Calculated properties

compound  space group  system  theory  remark  result
NiRh3Al5O  I-4m2  (001) surface, no spin  r2SCAN  perhaps lowered by a distortion  surface energy σ 2.00 J m-2
Sc₇Pd₄₀Sn₈Si  I4/mmm, tetragonal  -  r2SCAN  -  calculated bandgap 0.00 eV
Cu₆IrO₈  Immm, orthorhombic  -  r2SCAN  -  cell volume per atom 11.4 A^3/atom
double perovskite Ca₃WO₆  -  -  r2SCAN+rVV10  -  crystallographic density Dx 5.23 g/cm3; energy relative to competing phases -54 meV atom⁻¹; E_coh per atom 6.31 eV per atom